Computed values

MgZnSe₂ (space group P3m1, no. 156); MS2; electron effective mass m* 0.16 m0